Computed values

Within WC, Hg₃SbI₃ [No. 6] is found to have a mean electron mass of 0.06 electron masses.